| Compound | Symmetry | System | Functional | Remark | Activation energy of diffusion at a fixed vacancy concentration [eV] |
|---|---|---|---|---|---|
| IrAl | Pm-3m | Ni migration by the vacancy mechanism, on Al's site, paired with a vacancy of Al | optB86b-vdW on r²SCAN geometries | the same calculation in r2SCAN missed its lab check; may not be converged with the cell's size | 2.96 |
| Pd2Si (palladium silicide) | No. 189 | vacancy-assisted Zn migration, Pd-site substitutional–vacancy pair, vacancy also on the Pd site | PBEsol on r²SCAN geometries | the same calculation in r2SCAN missed its lab check | 1.17 |
| TaSi2 (tantalum disilicide) | No. 180 | vacancy-assisted Sn migration, Si-site substitutional–vacancy pair, vacancy also on the Si site | optB86b-vdW on r²SCAN geometries | the same calculation in r2SCAN missed its lab check | 0.51 |
| Ti2CN | No. 141 | vacancy-assisted Ga migration, alloy with ordered site occupancy, diffusing atom at a Ti lattice site, forming a pair with a missing Ti atom | RPBE on r²SCAN geometries | the same calculation in r2SCAN missed its lab check | 3.72 |
| ZrB2 | P6/mmm | Si migration by the vacancy mechanism, on Zr's site, paired with a vacancy of Zr | optB86b-vdW on r²SCAN geometries | the same calculation in r2SCAN missed its lab check; may not be converged with the cell's size | 3.43 |
| Nb2N (diniobium nitride) | No. 162 | vacancy-assisted K migration, Nb-site substitutional–vacancy pair, vacancy also on the Nb site | RPBE on r²SCAN geometries | the same calculation in r2SCAN missed its lab check | 2.79 |
| OsAl | No. 221 | vacancy-assisted Ni migration, Al-site substitutional–vacancy pair, vacancy also on the Al site | r2SCAN meta-GGA | this method missed its lab check; an upper bound | 3.93 |
| Ti5Si3 | P63/mcm | Ga migration by the vacancy mechanism, on Ti's site, paired with a vacancy of Ti | r2SCAN meta-GGA | this method missed its lab check; an upper bound | 2.26 |
| Ni3Si (trinickel silicide) | No. 221 | vacancy-assisted Mg migration, Ni-site substitutional–vacancy pair, vacancy also on the Ni site | r2SCAN meta-GGA | this method missed its lab check; an upper bound | 1.01 |
| RuTi | No. 221 | vacancy-assisted Ge migration, Ti-site substitutional–vacancy pair, vacancy also on the Ti site | r2SCAN meta-GGA | this method missed its lab check; an upper bound | 2.68 |
| RuAl (ruthenium aluminide) | No. 221 | vacancy-assisted Ca migration, Ru-site substitutional–vacancy pair, vacancy also on the Ru site | r2SCAN meta-GGA | this method missed its lab check; an upper bound | 1.85 |
| RhAl (rhodium aluminide) | No. 221 | vacancy-assisted Ga migration, Rh-site substitutional–vacancy pair, vacancy also on the Rh site | optB86b-vdW on r²SCAN geometries | the same calculation in r2SCAN missed its lab check; an upper bound | 3.05 |